| Formula | System | Functional | Remark | Result |
|---|---|---|---|---|
| H interstitial near the amorphous HfO2/amorphous InGaZn4O7 interface | amorphous HfO2 layer, 4.7 Å away from interface 1, bonded to 1 oxygen when the charge is +1 and to 3 hafnium when it is -1 | TASK | one site in one model; one charge is only metastable; the same calculation in HSE06 missed its lab check | thermodynamic transition level ε(+1/0) relative to the valence band maximum of amorphous InGaZn4O7 6.20 eV; thermodynamic transition level ε(+1/-1) relative to the valence band maximum of amorphous InGaZn4O7 3.20 eV |
| near-interfacial V_O in an amorphous Al2O3/InGaZn4O7 bilayer, both layers amorphous | distance to interface 1 = 3.7 Å, in a-InGaZn4O7, nearest neighbors 1 × In, 3 × Zn | HSE06 | one site in one model; the glass itself may hold the carrier; not converged with the cell's size; a lower structure may be missing; this method missed its lab check | thermodynamic transition level ε(+2/0) relative to the valence band maximum of amorphous InGaZn4O7 2.04 eV; E_c − E(+2/0), amorphous InGaZn4O7 0.43 eV; thermodynamic transition level ε(+2/0) relative to the valence band maximum of amorphous Al2O3 1.79 eV; E_c − E(+2/0), amorphous Al2O3 3.65 eV |